Compound  Space group  Case  observed  Functional  Result
Cd3 Pb1 S4  #8  under biaxial strain of +3% in the (100) plane  -  r2SCAN meta-GGA  cell volume per atom 27.0 Å³/atom
Al4PAs2Sb  P-4m2  -  -  MS1  electron effective mass m* 0.32 m_e
Si2SnGe  Fmm2  -  -  r2SCAN meta-GGA  cell volume per atom 25.4 Å³/atom
Ca1 Cl1 Cs1 I3 Rb1  #44  -  -  r2SCAN meta-GGA  lattice parameter along the a axis 5.355 Å; b-axis lattice constant 6.115 Å; unit-cell parameter c 19.33 Å; calculated density 3.539 g/cc; mean nearest-neighbor separation 3.177 Å
Br5 K2 Ni1  #107  -  -  r2SCAN meta-GGA  computed band-gap energy 0.58 eV
Ni4SnSiO8  F-43m  at 8 GPa  -  vdW-DF  largest on-site spin moment 1.563 μB
Ti6HfNb2In3  Cmmm  -  -  MACE-MPA-0 (machine-learned potential)  Debye temperature from elastic constants 257.0 K
Hf1 Zn3 Zr2  #123  -  -  DFT-LDA  cell volume per atom 17.0 Å³/atom
MoAs₂ (molybdenum diarsenide)  #12  +6.75% [001]/[010] shear strain  unstrained MoAs2 (C2/m): band gap = 0 eV (a metal, no gap)  HISS  computed band-gap energy 0.00 eV
moganite (silica)  #15  under biaxial strain of -1.5% in the (100) plane  unstrained SiO2 (amorphous, quartz glass): static permittivity = 3.8  DFT (PBEsol)  low-frequency dielectric constant 4.7
Co1 Ga5 La1 Ni1  #44  -  -  r2SCAN+rVV10  heat of formation -0.51 eV per atom
AgCuZnSiTe4  I-4  -  -  HSE03+SOC  electron effective mass m* 0.09 m_e